First-principles data

We ran PBEsol ΔSCF on r2SCAN+rVV10 geometries on a surface Al atom (bonded to 3 N, and to F of the adsorbate; level with the adsorbate-free surface's top heavy atom; Al-N 1.82 to 2.05 Å, Al-adsorbate F 1.76 Å) beside intact adsorbed WF6 on pristine AlN(10-10) (adsorbed at a surface density of 1.08 × 10¹⁴ per cm²) (remark: its lab check passed, but had no case like this; partly dissociated, with a bond stretched by over 18%; at best metastable, as a reacted form is lower) and found that its Al 2p3/2 binding energy shift relative to the substrate peak is 1.59 eV.